Simulation summary

Crystal  System  Functional  Remark  Result
N on Si's site with added H near the interface of nitrided SiO2 on Si(001)  7.6 Å into the Si from interface 1  hybrid DFT (HSE06)  one site in one model; the passivant doesn't stay bonded at the defect  net spin moment (charge state 0) 0.00 μB
one Br atom on free-standing monolayer h-BN with a Stone-Wales defect  the relaxed defect's two sides differ, and one is called the upper, at the transition state for passing through  r²SCAN+rVV10  bonds of the sheet break open; new bonds form within the sheet; the guest pulls one of the sheet's atoms from its place; the atom heals the defect  net spin moment 1 μB
a P vacancy near the interface of pseudomorphic In0.5Ga0.5P on GaAs(001)  6.3 Å into the In0.5Ga0.5P from interface 1, at a site bonded to 2 Ga + 2 In  hybrid DFT (HSE06)  one site in one model  net spin moment (charge state +1) 0.00 μB; shortest distance across the vacancy, In-In (charge state +1) 3.05 Å
O vacancy with 2 N in place of 2 O beside it near the interface of monoclinic HfO2(001) on amorphous SiO2  0.7 Å into the monoclinic HfO2 from interface 1  hybrid DFT (HSE06)  one site in one model  net spin moment (charge state 0) 0.00 μB
an O vacancy near the interface of amorphous ZrO2 on amorphous Al2O3  2.0 Å into the amorphous ZrO2 from interface 1, at a site bonded to 3 Zr  hybrid DFT (HSE06)  one site in one model  net spin moment (charge state -2) 0.00 μB; shortest distance across the vacancy, Zr-Zr (charge state -2) 3.04 Å; largest Hirshfeld spin of one atom, on Zr (charge state -2) 0.12 μB
C_i near the a-Al2O3/a-InGaZn4O7 interface  3.5 Å into the amorphous InGaZn4O7 from interface 2, bonded to 3 O at charge +4, bonded to 1 In + 2 O at charge +2  hybrid DFT (HSE06)  one site in one model  net spin moment (charge state +2) 0.00 μB; length of the C atom's shortest bond, to O (charge state +2) 1.257 Å; intrinsic atomic orbital (IAO) charge of the C atom (charge state +2) 0.31 e
adjacent Nb-on-W and C-on-S substitution pair in suspended monolayer 2H-WS2  -  hybrid DFT (HSE06)  such sites, shapes and spins missed their lab check  net spin moment (charge +1) 0.0 μB; distance from the Nb atom to its nearest neighbour, C (charge +1) 2.19 Å; Bader charge of the Nb atom (charge +1) 1.76 e; distance from the C atom to its nearest neighbour, W (charge +1) 1.96 Å; Bader charge of the C atom (charge +1) -1.01 e; net spin moment (charge 0) 1 μB
N substituting for O near the a-HfO2/a-InGaZn4O7 interface  4.0 Å into the amorphous InGaZn4O7 from interface 2, at a site bonded to 1 Ga + 2 Zn  hybrid DFT (HSE06)  one site in one model  net spin moment (charge state 0) 1 μB; length of the N atom's shortest bond, to Ga (charge state 0) 1.860 Å; intrinsic atomic orbital (IAO) charge of the N atom (charge state 0) -1.05 e; largest Hirshfeld spin of one atom, on N (charge state 0) 0.78 μB